Calculated properties

rev-vdW-DF2 on r2SCAN+rVV10 geometries run on Sr (single atom) / free-standing 1L h-BN with tetravacancy (1 N + 3 adjacent atoms missing) (remark: the same calculation in r2SCAN+rVV10 missed its lab check) finished: binding energy (at its deepest site, against the free atom, positive if bound) = 7.63 eV, energy relative to the free atom (at the transition state for passing through) = -7.57 eV, energy relative to an adatom on the pristine sheet (at its deepest site) = -7.40 eV, energy relative to an adatom on the pristine sheet (at the transition state for passing through) = -7.34 eV
harmonic transition-state theory on r2SCAN+rVV10//rev-vdW-DF2 run on SiH2F* dissociation to SiHF* + H* at the (211) surface of rhodium (remark: the same calculation in rev-vdW-DF2 missed its lab check on barriers; a bond is so stretched that an adsorbate may be little more than its pieces; the slab's lower magnetic state isn't used) finished: log10 of the forward rate constant in s⁻¹ (200 °C) = 13.0, log10 of the forward rate constant in s⁻¹ (300 °C) = 13.0, log10 of the forward rate constant in s⁻¹ (400 °C) = 13.0
ωB97X-D3(BJ) run on gaseous HfF4(PH3)⁻, doublet, anion of: tetrafluoro(phosphine)hafnium finished: zero-point energy = 0.873 eV
HSE06 ΔSCF on r2SCAN+rVV10 geometries run on pristine anatase TiO2(101), Mo atom (bonded to 2 O and 2 Cl, and to O of the surface) of intact adsorbed MoO2Cl2, adsorbed at an areal density of 0.86/nm² (remark: its lab check passed, but had no case like this; partly dissociated, with a bond stretched by over 18%; its calibration, in a metal, may not carry over; less sure, as electrons probably drifted into a level that the hole pulls down; functionals disagree widely; less sure for a transition metal in a compound) finished: core-level Mo 3d5/2 binding energy (from the vacuum level of the adsorbate-free surface, calibrated to one measured line) = 238.83 eV